First-principles data

Crystal; Space group; Method; Result
Nb3Se8W; P63/mmc, No. 194; vdW-DF-cx; "D_calc 7.32 g cm⁻³; decomposition energy ΔEd (compound minus competing phases) 4 meV atom⁻¹; DOS at EF 0.54 per eV per atom"
ordered Hg0.75Cd0.25Te; P-43m, No. 215; the study of doping limits (r²SCAN+rVV10, against HSE06's band edges); "E_CBM − E_pin for n-type doping -0.52 eV; p-type doping limit relative to the valence band maximum -0.30 eV"